Simulation summary

At the r2SCAN level, the (N_i–N_i) defect complex in monoclinic hafnia (q = 0) (remark: such values missed their lab check) shows an initial-state O 1s binding-energy shift from the perfect crystal (one atom 2.8 Å from the defect's centre, the higher in value of 2 sorts there) of 0.00 eV, an initial-state O 1s binding-energy shift from the perfect crystal (one atom 3.0 Å from the defect's centre) of -0.02 eV, an initial-state O 1s binding-energy shift from the perfect crystal (one atom 3.2 Å from the defect's centre) of 0.07 eV, an initial-state O 1s binding-energy shift from the perfect crystal (one atom 4.4 Å from the defect's centre) of 0.18 eV and an initial-state O 1s binding-energy shift from the perfect crystal (one atom 4.6 Å from the defect's centre) of 0.14 eV.

At the HSE06 on r²SCAN geometries level, an O atom (bonded to 1 In and 2 Zn; 3.31 Å from the defect) at an O vacancy (charge +2; the missing O was bonded to 2 Ga and 2 Zn; nearest metals Zn at 2.1 Å, Ga at 2.3 Å, Ga at 2.4 Å, Zn at 2.4 Å and Ga at 2.9 Å) in amorphous InGaZnO4 of low density (5.53 g/cm³) (remark: such values missed their lab check; a learned potential made the glass) shows a quadrupole coupling C_Q of ¹⁷O of 5.60 MHz.

At the r²SCAN+rVV10 level, the band of the rock of SiH3 bonded to Si (mixed with the motion of the slab's own bonds; 2 modes per cell) at the reacting site after the step SiH4(g) → SiH3* + H* (at the two atoms of one dimer (bare Si and bare Si)) on clean Si0.25Ge0.75(001)-2×1 (in-plane cell area of 2.5 nm²) (remark: the product may have lower forms) shows a harmonic wavenumber (intensity-weighted mean) of 516 cm-1 and a harmonic wavenumber with D in place of H of 407 cm-1.

At the RPBE//rev-vdW-DF2 level, HCOOH* + Cl* → HCOO* + HCl* on Mo(110) (5.3 Cl/nm² precoverage) (in-plane cell area 1.12 nm²) (remark: an adsorbed state may be short-lived; the layer rearranges into a higher form than its reference, and a lower one may exist; only an estimate, as no saddle converged) shows a reverse activation barrier from the separately adsorbed products of 0.60 eV.

According to r²SCAN with semicore states, an In atom (bonded to 6 O at 2.14 to 2.28 Å) in a-InGaZnO (In:Ga:Zn = 2:1:1) (no defects, quench #3) (remark: such values missed their lab check, which had only other elements; a learned potential made the glass) has a quadrupole coupling C_Q of ¹¹⁵In of 192 MHz.

According to r²SCAN+rVV10, a rearranged configuration of a-Si3N4 with surface NH2 and NH after F-for-NH2 substitution at 0.9 nm⁻² (surface area of 1.16 nm² per cell) (remark: from a provisional projection; one patch of a glass that a learned potential made) has a mean ICOHP of the intact back bonds to N before the modification (surface Si bonded to 1 F of the added atoms) of -7.95 eV and a mean ICOHP of the intact back bonds to N after the modification (surface Si bonded to 1 F of the added atoms) of -8.22 eV.

According to harmonic transition-state theory on rev-vdW-DF2, the reaction Sc(CH3CH(CH2)CH3)Cp2* → Sc(CH3C(CH2)CH3)Cp2* + H* on Al/Sc-terminated Al3Sc(111) (remark: this method missed its lab check on barriers) has a log10 of the backward rate constant in s⁻¹ (300 °C, per site at unit coverages) of 8.7.

According to r2SCAN, an O atom (bonded to 3 In; 3.93 Å from the defect) at interstitial H (charge +1; as a hydroxyl; nearest metals Zn at 2.3 Å, In at 2.6 Å, In at 2.7 Å, In at 2.8 Å and In at 2.9 Å) in a-InGaZnO (In:Ga:Zn = 5:1:3) (remark: not checked against measurements; a learned potential made the glass; without the cell's charged background, about 0.2 eV higher per unit of positive charge; with the core hole its sign may differ) has an initial-state O 1s binding-energy shift (relative to its element's mean in the defect-free film) of -0.58 eV and an initial-state O 1s binding-energy shift (relative to the same atom without the defect) of 0.33 eV.

At the optB88-vdW//rev-vdW-DF2 level, Ni(dmap)2 adsorbed on Ni-terminated δ-Ni2Si(100) (axes b < a < c) (dmap: 1-dimethylamino-2-propoxide) (remark: the same calculation in rev-vdW-DF2 missed its lab check) shows an adsorption energy (negative if bound) of -2.81 eV and a formation energy (against Ni(s), CH4(g), H2O(g), NH3(g) and H2(g)) of 6.75 eV.

According to ωB97M-V/SMD//B3LYP-D4, the first transition state in the aqueous cleavage of the Si-O bond of SiF3-OSi(CH3)3 (a cluster model of a silylated oxide or low-k film) by HF (3 further explicit waters, etchant at 1 mol/L, associative path; at this point: Si-F forms and 2 H transfers) has a Si-O Wiberg bond order (bond to the leaving group) of 0.78, an intrinsic atomic orbital charge on the central Si of 2.08 e, an intrinsic atomic orbital charge on the leaving O of -0.99 e and a Si-F Wiberg bond order (forming bond) of 0.19.

According to HSE06 on r²SCAN+rVV10 geometries, h-BN-like GaN with 16.7% Y substitution on the cation sublattice, layers constrained to be planar (epitaxially strained to the (0001) plane of the wurtzite phase at -2% biaxial strain, single Ga40Y8N48 SQS) (remark: this method missed its lab check) has a calculated band gap (counting any defect levels) of 2.80 eV.

According to r²SCAN+rVV10, ZrO2 + 12.5 at.% La + 12.5 at.% Ta (cation basis), orthorhombic Pbca, antipolar (fully relaxed Zr24La4Ta4O64 supercell, one special quasi-random structure) has an effective coordination number of O of 3.2 and a mean bond length of O of 2.146 Å.

At the r²SCAN+rVV10 level, oxygen vacancy near the a-HfO2/a-InGaZn4O7 interface (0.6 Å into the amorphous InGaZn4O7 from interface 1, total charge 0, reaction: the O vacancy + H2 → 2 H on its cations) (remark: one path at one site in one model; the H2 is bound to the site; the reactants have a lower arrangement; not checked against measurements) shows an energy of the initial state relative to the neutral site alone and H2 in the gas of 1.05 eV.

According to ωB97X-D3(BJ), gaseous HfCp2Cl2⁻ (doublet, anion of: dichlorobis(cyclopentadienyl)hafnium) has a Cp-Hf-Cp angle of 134 degrees.

At the HSE06 ΔSCF on r²SCAN+rVV10 geometries level, a surface Zr atom (bonded to 5 O, and to 2 F of the adsorbate; 0.7 Å below the adsorbate-free surface's top heavy atom; one of 2 alike) beside reacted F2 (split into 2 × F (on Zr)) on bare m-ZrO2(-111) surface (adsorbate coverage of 0.75 per nm²) (remark: its lab check passed, but had no case like this; other products may be lower; less sure for a transition metal in a compound) shows a core-level Zr 3d5/2 binding-energy shift (relative to the substrate's own line) of 0.59 eV.

According to RPBE, SnP (I4mm) (remark: not checked against measurements) has a squared Drude plasma energy (along a) of 69.9 eV² and a squared Drude plasma energy (along c) of 6.60 eV².

According to rev-vdW-DF2, substitutional Ta at the Mo site 2.3 Å below the Mo/Si-terminated (110) surface of tetragonal MoSi2 has a height of Ta above the clean surface's top atoms of -2.25 Å, a displacement of Ta from the lattice site of 0.06 Å, a distance from Ta to the nearest Si of 2.64 Å, a distance from Ta to the nearest Mo of 3.16 Å, a Bader charge of Ta of 0.76 e and a largest displacement of a host atom of 0.10 Å.

According to ωB97X-D3(BJ), the gas-phase protolysis RhCp(CO)2 + CH3OH → Rh(CH3O)(CO)2 + CpH has an activation entropy at 298 K and 1 bar (from separated reactants, singlet path) of -168.4 J/(mol K) and a zero-point contribution to the activation enthalpy (from separated reactants, singlet path) of -7.9 kJ/mol.

At the PBEsol level, Al_B in zinc-blende boron phosphide (neutral charge state) shows an on-site force constant of Al (in any direction) of 19.5 eV/Å².

At the harmonic transition-state theory on r²SCAN+rVV10//rev-vdW-DF2 level, the reaction Ir(EtCp)(chd)* → Ir(chd)* + (EtCp)* on Ir(111) precovered with 1.2 (EtCp) per nm² (1.61 nm² cell, chd: 1,3-cyclohexadiene) (remark: the same calculation in rev-vdW-DF2 missed its lab check on clean surfaces' barriers; any barrier to entering the layer is left out; DFT didn't follow the whole path; the saddle is mainly another motion than the bond's breaking; may be too fast, as any rise to the separated fragments isn't counted) shows a log10 of the reaction probability per collision from the gas (300 °C, if the layer doesn't block it) of -0.1.

At the LDA level, Pca2₁ Hf0.5Zr0.5O2 with In on 12.5% and Ta on 12.5% of the cation sites (no applied stress, Hf12Zr12In4Ta4O64 quasirandom supercell (one configuration), homogeneous reversal via polar-spacer layer interchange) (remark: not checked against measurements) shows an energy of the reversed state relative to the start, with the dopants left in place of -1.8 meV per formula unit and a spontaneous polarization (half the charge switched along c) of 56.3 μC/cm².

According to B2GP-PLYP-D3(BJ)//ωB97X-D3(BJ), the gas-phase ion-pair formation e⁻ + BF2I → BFI⁺ + F⁻ + e⁻ (remark: not checked against measurements) has a thermochemical threshold energy at 0 K of 11.06 eV.

At the LDA level, an NbOI2-type monolayer of NbOCl2 (at +4% strain along the metal-oxygen chain axis with the other axis held, relaxed from a polar start) (remark: not checked against measurements) shows a 2D stress along the metal-oxygen chain axis (positive if tensile) of 3.77 N/m and a 2D stress along the halogen-bridged axis (positive if tensile) of 0.28 N/m.

At the PBE0-D3(BJ) level, gaseous AlF3(SMe2) shows a Al-F distance (centre to ligand) of 1.662 Å, a Al-S distance (centre to ligand) of 2.385 Å, an intrinsic atomic orbital charge on the central Al of 1.54 e and a Bader charge on the central Al of 2.55 e.

At the RPBE-D3//r²SCAN+rVV10 level, InMe3 adsorbed on Si0.5Ge0.5(100), with OH on each dimer's Si and H on its Ge, on alternate sides of the row (molecular adsorbate, areal density 0.82 nm⁻²) (remark: not checked against measurements; one random arrangement of the alloy; at best metastable, as a reacted form is lower in r2SCAN+rVV10) shows an adsorption energy (negative if bound) of -0.84 eV.

According to DD-PBE0 on r²SCAN geometries, an extra Ru atom in amorphous fluorosilicate glass (SiOF) with 7% F (averaged over the lowest-energy site in each cell) (remark: not checked against measurements; the glass is a bond-switching model) has a transition level above valence band (+3/+2) of 0.58 eV, a transition level above valence band (+2/+1) of 4.17 eV, a transition level above valence band (+1/0) of 7.41 eV and a transition level above valence band (0/-1) of 7.97 eV.

According to scalar-relativistic PBE0, the isolated neutral Sb–Re diatomic system (lowest state found, E(AB) − E(A) − E(B)) (remark: not checked against measurements; lacks spin-orbit coupling, which matters here) has an interaction energy (1.1 Å apart) of 192.3 eV, an interaction energy (1.2 Å apart) of 125.6 eV, an interaction energy (1.3 Å apart) of 82.58 eV, an interaction energy (1.4 Å apart) of 54.93 eV, an interaction energy (1.5 Å apart) of 36.06 eV and an interaction energy (1.6 Å apart) of 23.12 eV.

At the r²SCAN+rVV10 level, N2 on the bare copper (111) surface (molecular adsorbate, areal density 1.14 nm⁻²) shows a net Bader charge on the adsorbate of -0.11 e and a work function change on adsorption of -0.23 eV.

According to ωB97M-V//ωB97X-D3(BJ), the gas-phase dissociative ionization e⁻ + Hf(OMe)4(NCMe) → Hf(OMe)4⁺ + MeCN + 2 e⁻ (NCMe: acetonitrile) (remark: not checked against measurements) has a thermochemical threshold energy at 0 K of 9.43 eV.

According to B2GP-PLYP-D3(BJ)//ωB97X-D3(BJ), the gas-phase dissociative ionization e⁻ + Ru(Me-amd) → Ru⁺ + Me-amd + 2 e⁻ (Me-amd: N,N'-dimethylacetamidinato) (remark: not checked against measurements; a ground state's spin is unsure; an atom's spin-orbit lowering may be too small) has a thermochemical threshold energy at 0 K of 10.12 eV.

According to r2SCAN, one impact of a neutral 25 eV H atom on amorphous SiO2 with 1.4 free OH per nm² (incident along the normal, aimed at a point 0.1 Å from the highest Si atom, on a line that passes 1.28 Å from O at the top and 1.96 Å from H 0.1 Å above the top, slab at 0 K, at the moment of the greatest force on the projectile) (remark: not checked against measurements; the pseudopotentials make the closest collision's repulsion too low; one trajectory, not a mean; a learned potential made the glass) has a potential energy (relative to the slab at rest and the projectile far away) of 23.69 eV.

At the r2SCAN level, HfO2:Sr (Pca2₁, 6.25% cation-site substitution, 3.12% of O sites vacant for charge balance) (coherently strained (001) film, 0% biaxial, disorder represented by one Hf30Sr2O62 quasirandom cell, single ferroelectric domain, 1-axis long, 3-axis parallel to the fluorite-referenced polarization) (remark: not checked against measurements) shows a piezoelectric constant e33 of -1.26 C/m², a piezoelectric constant e31 of -1.58 C/m², a piezoelectric constant e32 of -1.65 C/m², a piezoelectric constant e15 of -0.39 C/m² and a piezoelectric constant e24 of 0.44 C/m².